Computed values

With r2SCAN, we obtain for lanthanum nickel hafnium sulfide (La2NiHfS5) (Cmc21) a ρλ along the worst axis of 824 ×10⁻¹⁶ Ω m².